Computed values

| compound | space group | system | theory | remark | result |
|---|---|---|---|---|---|
| H-terminated Si(111) (one H per surface Si atom) | - | etch step (*Si)GeH2(OH) + H(g) → *Si• + GeH3(OH)(g) (H• breaking the last Ge-Si back bond, from the Ge side), periodic slab with a lateral area of 1.15 nm² | HSE06-D3(BJ)//r2SCAN+rVV10 | not checked against measurements | pre-reaction adsorption energy (negative = favorable) -0.02 eV; reaction energy from separated reactants to separated products -0.64 eV; ΔE_rxn from isolated reactants to adsorbed products (before desorption) -0.98 eV; desorption energy of the gas-phase product 0.34 eV |
| amorphous In-Ga-Zn oxide (In:Ga:Zn = 5:1:6) | - | Zn atom (bonded to 4 O; 3.32 Å from the defect) at an O vacancy holding one H (charge -1; as H on metal; the missing O was bonded to 2 In and 2 Zn; nearest metals Zn at 2.0 Å, In at 2.0 Å, Zn at 2.2 Å, In at 2.4 Å and Zn at 3.1 Å) | DFT (r2SCAN) | such values missed their lab check; a learned potential made the glass; it may ionize in a larger cell; metals trap two of the electrons, and in HSE06 such forms are almost never as stable as charge +1 | zinc-67 quadrupolar coupling C_Q -10.8 MHz; electric-field-gradient (EFG) asymmetry η 0.22 |
| amorphous-phase CaMgSi2O6 | - | one triplet O2 molecule, most stable location in one simulation box, center-to-nearest-atom distance in undisturbed glass: 2.75 Å, shortest contact: O···Mg 2.72 Å | PBE0-D3(BJ) on r2SCAN+rVV10 geometries | not checked against measurements; a learned potential made the glass; the search can miss sites where the gas takes an electron or reacts | dissolution energy (referenced to the free gas, negative if favorable) -0.16 eV |
| wurtzite GaN | P63mc | Rh on Ga's site, charge 0, spin 1, about C3v symmetry, nucleus: Ga with 4 N at 1.94 to 1.96 Å, 3.15 Å from the atom with the most spin, mean of 3 alike | DD-PBE0 on HSE06 geometries | the isotropic part lacks core polarization | ⁶⁹Ga isotropic hyperfine coupling -11.9 MHz; ⁶⁹Ga anisotropic hyperfine parameter b (A∥ = a + 2b) 0.59 MHz |
| carbon (C) | Fd-3m, #227 | substitutional lithium, charge -1, spin 1, about Cs symmetry, nucleus: C with 3 C at 1.47 to 1.49 Å and 1 Li at 1.68 Å, 2.85 Å from the atom with the most spin | DD-PBE0 on HSE06 geometries | - | carbon-13 contact hyperfine coupling 14.9 MHz; dipolar part of the ¹³C hyperfine interaction, (A∥ − A_iso)/2 8.54 MHz; Voronoi atomic spin population ρ 0.134 electrons |
| N vacancy with added F near the interface of Si3N4 on the polar faces of GaN | - | 1.2 Å into amorphous Si3N4 from interface 1 (Ga face, (0001), of GaN) | DFT (r2SCAN) | one site in one model; a metastable level in HSE06; the same calculation in HSE06 missed its lab check | E_t − E_v (+2/+1), GaN 1.96 eV; E_t − E_v (+1/0), GaN 1.46 eV |
| In2O3 with an amorphous structure | - | In atom (bonded to 6 O; 3.76 Å from the defect) at an O vacancy holding two H (charge +2; as one H on metal and a hydroxyl; the missing O was bonded to 4 In; nearest metals In at 2.1 Å, In at 2.1 Å, In at 2.4 Å, In at 2.6 Å and In at 3.5 Å) | DFT (r2SCAN) | not checked against measurements; a learned potential made the glass; without the cell's charged background, about 0.2 eV higher per unit of positive charge; with the core hole its sign may differ | initial-state In 1s core-level shift (CLS) from the mean In binding energy in the defect-free film 0.21 eV; defect-induced initial-state shift in the In 1s binding energy of the same atom 0.14 eV |
| HfO2 in the orthorhombic Pbcn structure with 3.12% Al and 3.12% P substitution on the cation sublattice | - | zero external stress, random alloy modelled by one Hf30AlPO64 SQS | r2SCAN+rVV10 | not checked against measurements; a more distorted form of the stress-free polar phase is lower | energy relative to the polar orthorhombic Pca2_1 phase 38.8 meV per formula unit |
| MgO | Fm-3m | Cu on Mg's site, charge +1, spin 1, about Oh symmetry, nucleus: Cu with 6 O at 2.03 Å, part of the defect and with the most spin | DD-PBE0 on HSE06 geometries | - | Voronoi atomic spin population ρ 1.078 electrons |
| α-aluminum(III) oxide | R-3c, #167 | complex formed by a fluorine-for-oxygen substitution and an oxygen monovacancy, M_tot = 1 μ_B at q = +2, M_tot = 0 μ_B at q = +1 | HISS | the pair isn't bound at some charges; this method missed its lab check | double donor level (+2/+1) above E_v 4.38 eV; double donor level (+2/+1) below E_c 5.06 eV |
| β-Si3N4(0001) with 6.0 Cl and 6.0 NH per nm² | - | etch step (*N)2(*NH)SiCl + HF(g) + NH3(g) → (*N)2SiClF + *NH2 + NH3(g) (HF breaking the Si-N back bond (to *NH), with NH3 as the proton's relay), 1.50 nm² cell | rev-vdW-DF2//r2SCAN+rVV10 | r2SCAN+rVV10 missed its lab check on barriers; other bonds change too; the path runs on past a lower adduct; the saddle may be that of another motion | barrier from an intermediate, ΔE_a 2.54 eV; transition state energy E_TS referenced to the free reactants 1.08 eV; reverse energy barrier ΔE‡ relative to an intermediate 1.40 eV; overall activation energy (maximum energy rise from any state to any later state, desorption included) 2.70 eV |
| monoclinic zirconium(IV) oxide | P21/c, #14 | complex formed by a niobium-for-zirconium substitution and a silicon-for-zirconium substitution, charge -1, spin 1, about C1 symmetry, nucleus: Si with 4 O at 1.65 to 1.69 Å, part of the defect, 3.6 Å from the atom with the most spin | r2SCAN on HSE06 geometries | - | Voronoi atomic spin population ρ 0.009 electrons |
| WSSe/WSSe bilayer in AbA AbA stacking whose lower layer has its S side up and upper layer its S side down, sequence Se-W-S then S-W-Se from the bottom | - | under a normal load of 4 GPa, stacking sequence read from the bottom, uppercase = anion | HSE06-D3(BJ) on r2SCAN+rVV10 geometries | not checked against measurements; sensitive to the layer spacing, which this method didn't relax | stacking energy (enthalpy) relative to AbA BcB 268.88 meV per unit cell |
| wolfram (W) | Im-3m, #229 | ordered substitutional alloy with Pt occupying 1/16 of the W sites, uncharged W15Pt ordered cell, symmetry Pm-3m, pulled along [100] under uniaxial stress | DFT (r2SCAN) | - | bond length d of the most stretched W–W pair at a tensile strain of 12.5% 3.670 angstrom; bond length d of the most stretched W–W pair at a tensile strain of 15% 3.750 angstrom; bond length d of the most stretched W–W pair at a tensile strain of 16.2% 3.787 angstrom; bond length d of the most stretched W–W pair at a tensile strain of 17.5% 3.790 angstrom |
| I/RuAl(110) with 12.0 I atoms nm⁻² adsorbed on the originally clean surface | - | removal of one surface atom as RuI(g), lateral cell area of 1.00 nm² | r2SCAN+rVV10 | not checked against measurements; a rebuilt layer, which a real surface needn't reach; an upper bound; r2SCAN+rVV10's magnetism here may be an artefact | E_rem, lowest value among the sites found, any ligands sourced from the surface 5.07 eV |
| zirconium(IV) silicate (ZrSiO4) | I41/amd, #141 | aluminum-for-silicon substitution, charge 0, spin 1/2, about Cs symmetry, nucleus: Zr with 8 O at 2.07 to 2.30 Å, 2.22 Å from the atom with the most spin | PBEsol on HSE06 geometries | a lower, rearranged state exists | Voronoi atomic spin population ρ -0.009 electrons |